{"compound": "CaRhCoP2", "space_group": "I-4m2", "system": "(100) surface, 7.8 Å film", "method": "DFT (PBEsol)", "DOS within ~0.2 eV of E_F [states/eV per atom]": 0.477, "maximum atom-resolved spin moment [μ_B]": 0.000}
{"compound": "Fe2Al", "space_group": "I4_1/amd", "system": "(001) surface, film thickness 11.2 Å", "method": "r2SCAN meta-GGA", "DOS within ~0.2 eV of E_F [states/eV per atom]": 0.513, "near-E_F spin polarization [%]": -24.09, "maximum atom-resolved spin moment [μ_B]": 2.798}
{"compound": "Nb5Mo4Co", "space_group": "P4/mmm", "system": "(110) surface, film thickness 4.5 Å", "method": "DFT (PBEsol)", "remark": "doubtful", "DOS within ~0.2 eV of E_F [states/eV per atom]": 1.377}
{"compound": "HfCuZn", "space_group": "P-62m", "method": "BLYP", "DOS within ~0.2 eV of E_F [states/eV per atom]": 0.653}
{"compound": "Au6Ag2Zn3", "space_group": "C2/m", "system": "(100) surface, film thickness 9.2 Å", "method": "HSE03", "remark": "doubtful", "DOS within ~0.2 eV of E_F [states/eV per atom]": 0.314}
{"compound": "Nb2NiGe2", "space_group": "C2/m", "system": "(100) surface, film thickness 8.6 Å", "method": "HSE12s", "DOS within ~0.2 eV of E_F [states/eV per atom]": 0.417}
{"compound": "TiSi", "space_group": "Cmcm", "method": "DFT-LDA", "DOS within ~0.2 eV of E_F [states/eV per atom]": 0.392, "average Fermi velocity [10⁵ m/s]": 3.232}
{"compound": "IrPdZnSn", "space_group": "I-4m2", "system": "(100) surface, 10.3 Å film", "method": "HSE06 hybrid DFT", "DOS within ~0.2 eV of E_F [states/eV per atom]": 0.277}
{"compound": "Ta2W", "space_group": "P-3m1", "system": "(0001) surface, film thickness 8.5 Å", "method": "DFT (PBEsol)", "DOS within ~0.2 eV of E_F [states/eV per atom]": 0.968}
{"compound": "Nb2Co2In", "space_group": "P4/mbm", "system": "(100) surface, film thickness 14.0 Å", "method": "r2SCAN+rVV10", "DOS within ~0.2 eV of E_F [states/eV per atom]": 0.773}
{"compound": "MnIr5", "system": "film, in (010) orientation,, thickness of about 11 Å, with substitution of the outermost Ir by Pt", "method": "HISS", "DOS within ~0.2 eV of E_F [states/eV per atom]": 0.442, "near-E_F spin polarization [%]": 7.43, "maximum atom-resolved spin moment [μ_B]": 4.216}
{"compound": "TiRuRhZn", "space_group": "P4mm", "system": "(110) surface, film thickness 8.6 Å", "method": "r2SCAN+SOC", "DOS within ~0.2 eV of E_F [states/eV per atom]": 0.583}